Computed values

Q: What does r2SCAN meta-GGA give for Al on Zn's site next to Na on Zn's site in wurtzite ZnO (P63mc) (charge 0)?
A: The Bader charge of Zn (one atom 3.6 Å from the defect's centre) is 1.27 e, the Bader charge of Zn (mean over 2 atoms 4.2 Å from the defect's centre) is 1.27 e and the Bader charge of Zn (mean over 3 atoms 4.3 Å from the defect's centre) is 1.27 e.

Q: What does r2SCAN meta-GGA give for Hf on Ga's site in InGaZnO4 (P2/m) (Ga and Zn ordered in rows, charge +1)?
A: The Bader charge of Zn (mean over 4 atoms 3.4 Å from the defect's centre) is 1.33 e and the Bader charge of In (one atom 3.7 Å from the defect's centre) is 1.95 e.